{"compound": "ordered NbReS₀.₅Te₃.₅", "space_group": "P3m1", "method": "r²SCAN+rVV10", "density [g/cm3]": 8.018, "⟨dNN⟩ [Å]": 2.698, "lattice parameter a [Å]": 3.615, "c-axis lattice parameter [Å]": 27.14, "mean distance between the Nb site and its first-shell neighbors [Å]": 2.698}
{"compound": "cubic CsPbCl3", "space_group": "Pm-3m", "system": "-0.5% biaxial strain in the (001) plane", "method": "DFT-r2SCAN", "density [g/cm3]": 4.108, "⟨dNN⟩ [Å]": 3.057, "shortest Cl–neighbor distance in the first coordination shell [Å]": 2.819, "maximum distance from Cl to its first-shell neighbors [Å]": 2.838, "ε⊥ (normal to the (001) plane) [%]": 0.148, "lab value": "unstrained CsPbCl3 (cubic perovskite, Pm-3m): density = 4.168 g/cm³ (323 K, X-ray density)"}
{"compound": "Ta2AsP", "space_group": "Imm2", "system": "Imm2 order with 33% unlike pairs", "method": "DFT-r2SCAN", "density [g/cm3]": 11.71, "⟨dNN⟩ [Å]": 2.556, "lattice parameter a [Å]": 3.374, "length of lattice vector b [Å]": 3.387, "c-axis lattice parameter [Å]": 34.81}
{"compound": "InMnVF₆", "space_group": "P-31c", "method": "DFT-r2SCAN", "density [g/cm3]": 3.746, "⟨dNN⟩ [Å]": 2.059, "lattice parameter a [Å]": 5.503, "c-axis lattice parameter [Å]": 11.31}
{"compound": "Mg₇Tl", "space_group": "P-6m2", "method": "DFT-r2SCAN", "density [g/cm3]": 3.453, "⟨dNN⟩ [Å]": 3.146, "lattice parameter a [Å]": 6.382, "c-axis lattice parameter [Å]": 5.106, "average Tl-site bond length (12 nearest neighbors) [Å]": 3.178}
{"compound": "ordered Ta₁.₅Nb₁.₅W₂Mo₂", "space_group": "Amm2", "system": "ordered Amm2 structure with 50% unlike-atom pairs", "method": "DFT-r2SCAN", "density [g/cm3]": 13.86, "⟨dNN⟩ [Å]": 2.727, "lattice parameter a [Å]": 3.201, "length of lattice vector b [Å]": 4.590, "c-axis lattice parameter [Å]": 31.64}
{"compound": "Y₆Bi₅S", "space_group": "C2/m", "method": "DFT-r2SCAN", "density [g/cm3]": 7.471, "⟨dNN⟩ [Å]": 3.037, "lattice parameter a [Å]": 7.607, "length of lattice vector b [Å]": 13.14, "c-axis lattice parameter [Å]": 7.598, "β (conventional cell) [degrees]": 109.5}
{"compound": "Pt₅Cu", "space_group": "P-6m2", "method": "DFT-PBEsol", "density [g/cm3]": 19.72, "⟨dNN⟩ [Å]": 2.672, "lattice parameter a [Å]": 2.712, "c-axis lattice parameter [Å]": 13.73, "average Pt-site bond length (12 nearest neighbors) [Å]": 2.757}
{"compound": "Sc₄CSeS₂", "space_group": "Cccm", "method": "DFT-r2SCAN", "density [g/cm3]": 4.008, "⟨dNN⟩ [Å]": 2.449, "lattice parameter a [Å]": 7.294, "length of lattice vector b [Å]": 10.46, "c-axis lattice parameter [Å]": 7.276}
{"compound": "Cs₂FeBrF₆", "space_group": "I4/mmm", "system": "ferromagnetic (001) planes stacked antiferromagnetically", "method": "DFT-r2SCAN", "density [g/cm3]": 4.296, "⟨dNN⟩ [Å]": 2.192}
{"compound": "FeCo4Ga3", "space_group": "Pmmm", "method": "DFT-r2SCAN", "remark": "doubtful", "density [g/cm3]": 8.904, "⟨dNN⟩ [Å]": 2.460, "lattice parameter a [Å]": 2.899, "length of lattice vector b [Å]": 4.018, "c-axis lattice parameter [Å]": 8.017, "average Fe-site bond length (8 nearest neighbors) [Å]": 2.472}
{"compound": "Ta₂P", "space_group": "Pnma", "method": "DFT-PBEsol", "density [g/cm3]": 14.02, "⟨dNN⟩ [Å]": 2.512, "lattice parameter a [Å]": 6.667, "length of lattice vector b [Å]": 3.384, "c-axis lattice parameter [Å]": 8.247, "mean distance between the Ta site and its first-shell neighbors [Å]": 2.900}
{"compound": "RuP", "space_group": "Immm", "method": "DFT-r2SCAN", "density [g/cm3]": 8.045, "⟨dNN⟩ [Å]": 2.377, "lattice parameter a [Å]": 3.216, "length of lattice vector b [Å]": 5.051, "c-axis lattice parameter [Å]": 6.712, "mean distance between the P site and its first-shell neighbors [Å]": 2.377, "lab value": "RuP (Pnma): density = 8.194 g/cm³ (x-ray)"}
{"compound": "RbLiTeBr₄Cl₂", "space_group": "C2", "method": "DFT-PBEsol", "density [g/cm3]": 3.353, "⟨dNN⟩ [Å]": 2.685, "lattice parameter a [Å]": 6.780, "length of lattice vector b [Å]": 11.93, "c-axis lattice parameter [Å]": 7.484, "β (conventional cell) [degrees]": 91.97}
{"compound": "Zn₂SbPO₆", "space_group": "Cmcm", "method": "DFT-r2SCAN", "density [g/cm3]": 5.165, "⟨dNN⟩ [Å]": 1.785, "lattice parameter a [Å]": 7.791, "length of lattice vector b [Å]": 12.00, "c-axis lattice parameter [Å]": 5.217, "average Zn-site bond length (5 nearest neighbors) [Å]": 2.046}
{"compound": "CaAu4P2", "space_group": "R-3m", "method": "DFT-r2SCAN", "density [g/cm3]": 11.06, "⟨dNN⟩ [Å]": 2.625, "lattice parameter a [Å]": 4.424, "c-axis lattice parameter [Å]": 23.64, "average P-site bond length (4 nearest neighbors) [Å]": 2.551}
{"compound": "ScPd₂Co", "space_group": "P4/mmm", "method": "DFT-PBEsol", "density [g/cm3]": 9.103, "⟨dNN⟩ [Å]": 2.720, "lattice parameter a [Å]": 3.908, "c-axis lattice parameter [Å]": 3.783, "average Sc-site bond length (12 nearest neighbors) [Å]": 2.734}
{"compound": "Ag₉Au", "space_group": "P4/m", "method": "DFT-r2SCAN", "density [g/cm3]": 11.20, "⟨dNN⟩ [Å]": 2.900, "lattice parameter a [Å]": 6.508, "c-axis lattice parameter [Å]": 4.089, "average Au-site bond length (12 nearest neighbors) [Å]": 2.906}
{"compound": "cubic quadruple perovskite SrMn₇O₁₂", "system": "-1% equibiaxial strain in (001)", "method": "DFT-r2SCAN", "density [g/cm3]": 5.497, "⟨dNN⟩ [Å]": 1.968, "shortest Sr–neighbor distance in the first coordination shell [Å]": 2.642, "maximum distance from Sr to its first-shell neighbors [Å]": 2.679, "ε⊥ (normal to the (001) plane) [%]": 0.931}
{"compound": "Fe₂In", "space_group": "P-3m1", "method": "DFT-r2SCAN", "density [g/cm3]": 8.532, "⟨dNN⟩ [Å]": 2.600, "lattice parameter a [Å]": 4.301, "c-axis lattice parameter [Å]": 2.751, "average In-site bond length (14 nearest neighbors) [Å]": 2.835}
{"compound": "SnGe₄Pb", "space_group": "P3m1", "method": "DFT-r2SCAN", "density [g/cm3]": 6.137, "⟨dNN⟩ [Å]": 2.572, "lattice parameter a [Å]": 4.277, "c-axis lattice parameter [Å]": 10.53, "average Pb-site bond length (4 nearest neighbors) [Å]": 2.686}
{"compound": "BN", "space_group": "P4₂/mnm", "method": "DFT-HSE06", "density [g/cm3]": 3.379, "⟨dNN⟩ [Å]": 1.531, "lattice parameter a [Å]": 4.389, "c-axis lattice parameter [Å]": 2.533, "average N-site bond length (4 nearest neighbors) [Å]": 1.559, "lab value": "BN (phase not stated): density = 2.25 g/cm³ (300 K)"}
{"compound": "MnTaNb", "space_group": "P3m1", "method": "DFT-PBEsol", "density [g/cm3]": 12.00, "⟨dNN⟩ [Å]": 2.640, "lattice parameter a [Å]": 4.301, "c-axis lattice parameter [Å]": 2.841, "average Mn-site bond length (14 nearest neighbors) [Å]": 2.888}
{"compound": "HfFe₆Ir", "space_group": "P4/mmm", "method": "DFT-PBEsol", "density [g/cm3]": 11.71, "⟨dNN⟩ [Å]": 2.519, "lattice parameter a [Å]": 4.125, "c-axis lattice parameter [Å]": 5.883, "average Hf-site bond length (8 nearest neighbors) [Å]": 2.562}